Simulation summary

formula, symmetry, case, measured, method, remark, result
ordered Sn0.125Si0.375Ge0.5, #215, "neutral antisite Si on the Ge sublattice, 32-atom cell", -, r²SCAN, -, calculated widest gap near the Fermi level 0.498 eV; calculated gap between filled and empty levels 0.498 eV
hafnium nitride chloride, #59, -, "HfNCl (β, R-3m): band gap = 3.5 eV (indirect, approximate)", PBE+D3(BJ), -, calculated widest gap near the Fermi level 2.171 eV; calculated gap between filled and empty levels 2.171 eV
ordered Cd0.5Hg0.5Se, #1, -, -, PBEsol0, -, calculated widest gap near the Fermi level 1.114 eV; calculated gap between filled and empty levels 1.114 eV
ordered Sn0.5Ge0.5O2, #65, -, -, HSE, -, calculated widest gap near the Fermi level 2.798 eV; calculated gap between filled and empty levels 2.798 eV
SnHfS4, #164, "In at the Sn position, 1 in 4", -, HSEsol, "doubtful: the moment doesn't fit the electron count, so bands are partly filled on this k-mesh", calculated widest gap near the Fermi level 1.343 eV; calculated gap between filled and empty levels 0.000 eV; net spin moment of the cell 0.500 μB; largest spin moment on one atom 0.070 μB
GaInCu2O4, #164, "Pb at the In position, 1 in 4", -, HSE, -, calculated widest gap near the Fermi level 0.584 eV; calculated gap between filled and empty levels 0.000 eV
ordered Ga0.5Al0.5N, #156, "Cd at the Ga position, 1 in 9", -, GGA-PBEsol, "doubtful: the moment doesn't fit the electron count, so bands are partly filled on this k-mesh", calculated widest gap near the Fermi level 2.230 eV; calculated gap between filled and empty levels 0.000 eV
3C-silicon carbide, #216, "B at the Si position, 1 in 16", "undoped SiC (cubic, F-43m): band gap = 2.42 eV", GGA-PBE, -, calculated widest gap near the Fermi level 1.355 eV; calculated gap between filled and empty levels 0.000 eV